Computed values

[r2SCAN+rVV10] monoclinic ZrO2, space group P21/c, doped with gallium (6.25% of cation sites) and containing 1.56% compensating oxygen vacancies, εxx = εyy = +1% referred to the polar phase's (001) plane, this phase's own lowest-energy orientation, one SQS realization, Zr30Ga2O63: mean bond length of gallium atoms = 1.972 Å